Simulation summary

one Fe atom on defect-free freestanding single-layer InSe
functional: HSE06+rVV10 on r²SCAN+rVV10 geometries
remark: not checked against measurements; may not be converged; assumes that the spin changes freely
barrier to cross the sheet from its most stable binding site: 1.02 eV

tetragonal P42/nmc Hf0.5Zr0.5O2 with Ga substituting 3.12% of the cation sites and F substituting 1.56% of the anion sites, zero stress, one Zr16Hf15GaO63F special quasirandom structure (SQS)
functional: HSE06 on r²SCAN+rVV10 geometries
remark: not checked against measurements
offset of the highest occupied level from that of the polar Pca2_1 phase, aligned at the anions: -0.15 eV
CBM position referenced to the CBM of the polar Pca21 phase, using anion alignment: 0.17 eV

bcc Mo(110) / 9 atomic planes of O-terminated monoclinic MoO2(010) / hcp Ru(0001) junction, layers given from bottom to top, coincidence supercell of 23:6:27 surface cells, strain ≤ 4%, close-packed directions rotated by 5° then 24° from one crystal to the next
functional: DFT-r2SCAN
remark: an idealized interface; a layer is distorted or partly rebuilt; a lower structure may exist
interfacial interlayer distance at the lower Mo/MoO2 interface: 1.51 Å
shortest Mo-O contact at the bottom MoO2-on-Mo interface: 1.99 Å
shortest Mo-Mo distance (between the lower Mo and the MoO2): 2.56 Å

rutile-structured TiO2 with 2 lutetium substituted for titanium and 1 missing oxygen atom per 16 formula units, lowest-energy config. found, stress σ = 0, s.g. P1
functional: HSE06 on r²SCAN+rVV10 geometries
remark: not checked against measurements; the rutile cell can't hold a distortion that may lower it; 4f levels left out
computed bandgap energy: 3.7 eV